Computed values

Calculations on In3Ag4Na2 (No. 164) with r2SCAN yield a G of 14 GPa and an E-modulus of 38 GPa.
Calculations on Zr3SrN4 (No. 221) with r2SCAN+rVV10 yield a G of 151 GPa and an E-modulus of 367 GPa.
With r2SCAN, we obtain for AlCo3Mn2 (No. 164) a G of 117 GPa and an E-modulus of 294 GPa.
With r2SCAN, we obtain for ZnPdNd (No. 189) a G of 28 GPa and an E-modulus of 77 GPa.
Calculations on Heusler Pd2HfAl (Fm-3m) with r2SCAN yield a G of 22 GPa and an E-modulus of 63 GPa.
Calculations on Ag3MgCa2 (No. 194) with r2SCAN yield a G of 21 GPa and an E-modulus of 54 GPa.
With r2SCAN, we obtain for AlHf3C (No. 63) a G of 110 GPa and an E-modulus of 266 GPa.
With r2SCAN+rVV10, we obtain for ordered Mg0.5Hg0.25Zn0.25Se (No. 121) a G of 18 GPa and an E-modulus of 49 GPa.
With r2SCAN, we obtain for SnGa11Nb18 (No. 5) a G of 101 GPa and an E-modulus of 254 GPa.
Calculations on Mo6Cs10N15 (No. 167) with r2SCAN yield a G of 23 GPa and an E-modulus of 58 GPa.
Calculations on Ag2GeTe2Se (No. 44) with r2SCAN+rVV10 yield a G of 12 GPa and an E-modulus of 33 GPa.
Calculations on ordered Cr2Ga0.5Al0.5C (No. 187) with r2SCAN yield a G of 127 GPa and an E-modulus of 304 GPa.